First-principles data

Q: What does rev-vdW-DF2//r2SCAN+rVV10 give for the removal of one surface atom as MoCl5(g) on clean Mo(110) surface after uptake of 14.3 Cl atoms/nm² (0.84 nm² surface cell) (remark: not checked against measurements; a rebuilt layer, which a real surface needn't reach; an upper bound)?
A: The energy cost of removal at the easiest site found, with any ligands abstracted from the surface is 0.87 eV.

Q: What does LAK on r2SCAN geometries give for a Ga atom (bonded to 4 O at 1.81 to 1.88 Å) (the higher in coupling of 2 such) in a-In–Ga–Zn–O with cation ratio In:Ga:Zn = 2:2:1 (pristine, quenched model 6) (remark: such values missed their lab check; a learned potential made the glass; the sign means little, as η is near 1)?
A: The ⁷¹Ga quadrupole coupling constant (C_Q) is 14.3 MHz.

Q: What does r2SCAN+rVV10 give for the reaction Mo(NtBu)2(NMe2)* + H2 → MoH(NtBu)2* + HNMe2 on AlN(0001), with NH2 on three in four of the top Al atoms and NH3 on the rest, carrying the product of N-H* + Mo(NtBu)2(NMe2)2 → N-Mo(NtBu)2(NMe2)* + HNMe2 (1.00 nm² supercell) (remark: not checked against measurements; the polar slab has an unscreened field; the precursor's own reaction is doubtful; the reference surface relaxed to a lower form)?
A: The energy of the transition state with respect to the separated reactants is 1.60 eV, the reaction energy before product desorption, relative to the separated reactants is 0.31 eV, the ΔEr for non-interacting reactants going to non-interacting products is 0.77 eV and the product desorption energy is 0.46 eV.

Q: What does transition-state theory on ωB97M(2)//PBE0-D3(BJ) give for the gas-phase reaction Lu(NEt2)3 → LuH(NEt2)2 + EtN=CHMe (remark: not checked against measurements; the saddle lies below the separated products)?
A: The log10 of the high-pressure-limit rate constant in s⁻¹ at 200 °C is 0.7, the log10 of the high-pressure-limit rate constant in s⁻¹ at 300 °C is 4.2 and the log10 of the high-pressure-limit rate constant in s⁻¹ at 400 °C is 6.3.

Task: estimate the PBE0-D3(BJ) on r2SCAN+rVV10 geometries result for one NO molecule in a-C:H (36 at.% H, C₉₆H₅₄) (at the bottleneck of one cell, 17-membered C ring, centered 1.46 Å from the nearest atom of the unperturbed glass, shortest contact N–H 1.98 Å) (remark: not checked against measurements; the glass is a bond-switching model; the search can miss sites where the gas takes an electron or reacts; a lower path may be missing).
Answer: permeation activation energy EP (maximum along the most favorable pathway through the glass, measured from the free gas) 1.60 eV and overall diffusion barrier along the optimal minimum-energy path (MEP) through the glass, referenced to the lowest-energy site 1.73 eV

Task: estimate the r2SCAN+rVV10 result for Mg/Hf co-substituted wurtzite AlN with cation-site fractions of 8.33% Mg and 8.33% Hf ((0001) film, equibiaxial strain +3%, one SQS realization, cell contents Al₄₀Mg₄Hf₄N₄₈).
Answer: density 3.942 g/cm3, effective frequency of polar phonons polarized perpendicular to c 600 cm⁻¹ and c-axis effective polar phonon wavenumber 508 cm⁻¹

Task: estimate the r2SCAN+rVV10 result for an O atom (bonded to C) of gaseous formic acid (HCOOH) (free gas-phase molecule).
Answer: O-C bond distance 1.20 angstrom

Q: What does harmonic transition-state theory on optB88-vdW//rev-vdW-DF2 give for the reaction HCl* → Cl* + H* on Si-terminated CoSi2(111) precovered with 2.0 Co(Cp) per nm² (surface cell area 1.49 nm²) (remark: the same calculation in rev-vdW-DF2 missed its lab check on clean surfaces' barriers; the barrier may be too low, as DFT didn't follow the whole path)?
A: The 200 °C forward rate constant, log10(k/s⁻¹) is 13.0, the 300 °C forward rate constant, log10(k/s⁻¹) is 13.1, the 400 °C forward rate constant, log10(k/s⁻¹) is 13.1 and the common logarithm of the rate constant of the back reaction in s⁻¹ per site, at 300 °C and unit coverages is 4.8.

Task: estimate the ωB97M-V//r2SCAN+rVV10 result for AlMe3 adsorbed on bare amorphous HfO2 (coverage 0.84 per nm², intact) (remark: not checked against measurements; one small patch, and a learned potential made the glass).
Answer: adsorption energy referenced to ½ (AlMe3)2 -2.11 eV

Task: estimate the r2SCAN+rVV10 result for one Ta atom on a free-standing octahedral (1T) HfS₂ monolayer missing one S atom from its upper face (in its adsorbed configuration, reached from the upper face).
Answer: q_Bader(Ta) 0.45 e, site-projected moment of Ta (Hirshfeld scheme) 0.59 Bohr magnetons, total magnetic moment 1 Bohr magnetons, nearest-neighbour Ta–S distance 2.38 angstrom and nearest-neighbour Ta–Hf distance 2.84 angstrom

Task: estimate the scalar-relativistic r2SCAN result for an isolated pair of neutral C and I atoms (lowest electronic state found, relative to the separate atoms) (remark: not checked against measurements; the basis may hold a barely bound electron too tightly).
Answer: interaction energy ΔE_int at 0.15 Å 10403.8 eV

Q: What does GGA-PBEsol give for the Σ59 (3 3 10)[1-10] symmetric tilt grain boundary in bcc Ta (remark: not checked against measurements; may depend on the cell's size)?
A: The work of separation (W_sep) is 4.60 J m⁻².

Q: What does r²SCAN give for slip by 1/2[11̄0] on the (110) plane in cubic hafnium(III) nitride in Fm3̄m (in-plane biaxial strain of −2% (negative = compressive))?
A: The slip vector magnitude is 3.136 angstrom.

Q: What does r²SCAN give for a W-for-Al substitution in corundum (aluminum(III) oxide) (global-minimum configuration found for each charge state) (remark: the supercell may bias an open shell's anisotropy; not checked against measurements)?
A: The minimum principal component of the elastic dipole tensor, charge state +2, Fermi level at the valence band maximum (positive for expansion) is 7.5 eV, the second-largest principal value of the elastic dipole tensor Pij at q = +2 with the Fermi level at the valence band edge (positive sign for expansion) is 11.6 eV and the largest principal elastic dipole component, q = +2, Fermi level referenced to and set at the VBM (positive sign for lattice dilation) is 26.0 eV.

Task: estimate the r²SCAN result for a Ga atom (bonded to 5 O; 3.83 Å from the defect) at interstitial H (charge -1; as a hydroxyl; nearest metals Ga at 2.4 Å, In at 2.4 Å, Ga at 2.6 Å, Ga at 2.7 Å and Ga at 3.3 Å) in amorphous In-Ga-Zn oxide (In:Ga:Zn = 1:4:1) (remark: such values missed their lab check; a learned potential made the glass; metals trap two of the electrons, and in HSE06 such forms are almost never as stable as charge +1; includes a lasting rearrangement of the glass).
Answer: ⁷¹Ga quadrupole coupling constant (C_Q) 23.0 MHz and electric-field-gradient (EFG) asymmetry η 0.49

Task: estimate the transition-state theory on rev-vdW-DF2//r2SCAN+rVV10 (no better than guessing on published processes) result for the initial uptake of tetrakis(ethylmethylamido)hafnium after the inhibitor bis(dimethylamino)dimethylsilane (100 Pa; a layer with a one-molecule gap in each cell wherever it stays) on clean W(110) surface versus an a-SiO₂ surface with 4.1 OH groups per nm² (precursor gas at 10 Pa) (remark: this method missed its lab check on sticking probabilities; first steps on ideal surfaces, not a film's selectivity; one patch of a glass that a learned potential made; the slab has a lower form; this approach missed its lab check on selectivity; uptake on SiO2 may be too high).
Answer: orders of magnitude by which uptake on W(110) is faster than on SiO₂ at 150 °C 2.5 and orders of magnitude by which uptake on W(110) is faster than on SiO₂ at 250 °C 3.4

Task: estimate the ωB97M-V//ωB97X-D3(BJ) result for the gas-phase dissociation LaMe2(OH)⁺ → LaMe2 + OH⁺ (remark: not checked against measurements).
Answer: reaction energy for dissociation at 0 K 11.23 eV

Task: estimate the rev-vdW-DF2 result for the activated complex for boron diffusion into the (0001) face of ruthenium (B coverage 1.7 atoms/nm², between the most stable surface site and the most stable subsurface site up to 2.15 Å deep).
Answer: wavenumber ν̃ of the lower of two localised B modes across the path in a static lattice 741 cm⁻¹ and vibrational wavenumber of B in the frozen host (upper of two modes normal to the path) 743 cm⁻¹

Q: What does rev-vdW-DF2 give for the reaction SiIN(CH3)2* → SiN(CH3)2* + I* on Si-terminated HfSi(210) (axes b < c < a) (remark: not checked against measurements)?
A: The reaction energy relative to isolated adsorbed species, without coadsorbate interactions is -0.17 eV.

Task: estimate the LAK on r2SCAN geometries result for an O atom (bonded to 3 In and 1 Ga; 3.33 Å from the defect) at an O vacancy (charge 0; the missing O was bonded to 2 In and 2 Zn; nearest metals In at 1.7 Å, In at 2.2 Å, Zn at 2.2 Å, Zn at 2.6 Å and In at 3.4 Å) in amorphous In-Ga-Zn oxide (In:Ga:Zn = 4:2:3) (remark: such values missed their lab check; a learned potential made the glass).
Answer: C_Q(¹⁷O) 2.23 MHz

Task: estimate the HSE06 on r2SCAN geometries result for an O atom (bonded to 2 In, 1 Ga and 1 Zn; 2.70 Å from the defect) at an O vacancy holding two H (charge 0; as two H on metals; the missing O was bonded to 3 In; nearest metals In at 2.0 Å, In at 2.4 Å, In at 2.5 Å, In at 2.6 Å and In at 3.1 Å) in a-In–Ga–Zn–O with cation ratio In:Ga:Zn = 5:1:6 (remark: such values missed their lab check; a learned potential made the glass; includes a lasting rearrangement of the glass).
Answer: C_Q(¹⁷O) -2.86 MHz

Q: What does HSE06 give for a three-coordinated Si dangling-bond site (neighbours: two Si, one O) near the interface of Al-doped HfO₂/SiO₂ on a Si(001) substrate (in the silicon layer, 0.5 Å away from interface 4 with SiO₂, bottom (001) face) (remark: one site in one model; this method missed its lab check)?
A: The one third of the trace of the 29Si hyperfine tensor A, atom with the most spin, charge state 0 is -458.9 MHz.

Task: estimate the HSE06 on r2SCAN geometries result for an O atom (bonded to 3 In and 1 Ga at 1.86 to 2.37 Å) in amorphous In-Ga-Zn oxide (In:Ga:Zn = 10:1:1) (defect-free, quenched sample 3) (remark: such values missed their lab check; a learned potential made the glass).
Answer: C_Q(¹⁷O) -3.06 MHz

Task: estimate the r2SCAN+rVV10 result for a C atom (in a molecule with no bond to the surface; bonded to H and 2 C; one of 5 alike) of intact adsorbed aniline on hydroxylated α-cristobalite SiO₂(101) (single silanols, 4.9 OH/nm²) (coverage 0.61 × 10¹⁴ cm⁻²).
Answer: C-H bond distance 1.08 angstrom, internuclear distance of the carbon-carbon bond 1.39 angstrom and z − z(top heavy atom of the adsorbate-free surface) 1.5 angstrom